First-principles data

cubic yttria, complex of an Al-on-Y substitution and a Hf-on-Y substitution, net charge 0, electron spin 1/2, host Y sites with 6 bonds to O averaging 2.28 Å and 6 averaging 2.28 Å, symmetry close to C1
functional: DD-PBE0 on HSE06 geometries
total aluminum spin population: 0.00 electrons
total hafnium spin population: 0.00 electrons
total oxygen spin population: 0.38 electrons
total yttrium spin population: 0.61 electrons